Computed values

At the r2SCAN level, Ta$_3$B$_2$C (#65) (partner: Cu(111)) shows a work of adhesion to Cu(111) by r2SCAN of 2.80 J/m², a wetting ratio with Cu(111) by r2SCAN of 0.89 and an energy of the interface with Cu(111) by r2SCAN of 0.58 J/m².

According to r2SCAN, V$_5$B$_6$ (#65) (partner: Cu(111), face: (0 1 0)) has a work of adhesion to Cu(111) by r2SCAN of 3.27 J/m² and a wetting ratio with Cu(111) by r2SCAN of 1.04.